Simulation summary

| crystal | case | theory | remark | 0/-1 CTL referenced to the VBM of amorphous In2O3 [eV] |
|---|---|---|---|---|
| interstitial O atom in the vicinity of the a-HfO2/a-In2O3 interface | charge-dependent bonding (+2: 2 In + 1 O, -2: 4 In), 1.4 Å within a-In2O3 from interface 1 | DFT-r2SCAN | one site in one model; one charge is only metastable; the glass itself may hold the carrier; not converged with the cell's size; the same calculation in HSE06 missed its lab check | 1.23 |